DFT results

Calculations on InCu3Te4 (P-4m2) with r2SCAN+rVV10 yield a position of the reflectivity dip of 460 nm and a dip reflectivity R_dip of 19 %.
Calculations on Zr3Mo (P4/mmm) with DFT (r2SCAN) yield a position of the reflectivity dip of 470 nm and a dip reflectivity R_dip of 49 %.